First-principles data

| crystal | symmetry | method | mean distance d_avg of the 8 nearest atoms from the Ru site [Å] |
|---|---|---|---|
| Hf2Ru3Ni4 | C2/m | PBEsol | 2.496 |